{"formula": "intermetallic LiMgHg2", "sg": "P4/mmm", "xc": "DFT-r2SCAN", "density [g/cm³]": 9.36, "energy relative to the most stable decomposition products [meV per atom]": -4, "cohesion energy [eV per atom]": 1.37, "D(EF) [per eV per atom]": 0.29}
{"formula": "intermetallic La3Mg2Ag3Cd", "sg": "Amm2", "xc": "linear response in r2SCAN", "λep": 0.70}
{"formula": "InGeCl3", "sg": "R3m", "xc": "at 0 K, r2SCAN+rVV10", "largest clamped electro-optic coefficient [pm/V]": 34.20, "clamped Pockels figure of merit n³r maximised over direction [pm/V]": 329.2, "largest clamped electro-optic figure of merit n³r/ε with ε along the field [pm/V]": 16.44}
{"formula": "HfSe2Cl2", "sg": "C2/m", "xc": "r2SCAN+rVV10", "total magnetic moment per atom [μB per atom]": 0.00}
{"formula": "KTh2V3O12 (potassium thorium vanadium oxide)", "sg": "I4_1/a", "xc": "DFT-HSE06", "calculated energy band gap [eV]": 4.37}
{"formula": "La2Ni2I (lanthanum nickel iodide)", "sg": "P2_1/m", "xc": "r2SCAN+rVV10", "density [g/cm³]": 6.72, "energy relative to the most stable decomposition products [meV per atom]": -69, "cohesion energy [eV per atom]": 4.72, "D(EF) [per eV per atom]": 0.63}
{"formula": "β-AgIO3", "xc": "DFT-HSE06", "calculated minimum vertical gap between the valence and conduction bands [eV]": 3.34, "calculated band gap with SOC [eV]": 3.18, "experimental value": "AgIO3 (Pca21): band gap 3.4 eV (approximate value)"}
{"formula": "calcite-type AlBO3", "sg": "R-3c", "xc": "DFT-r2SCAN", "electron DOS mass [mₑ]": 1.60, "electron effective mass in the lightest direction [mₑ]": 1.02, "heaviest principal electron mass [mₑ]": 1.09, "energy of the next band above the CBM at the same k-point, relative to the CBM [eV]": 1.49, "hole density-of-states effective mass [mₑ]": 3.69, "hole effective mass in the lightest direction [mₑ]": 1.69}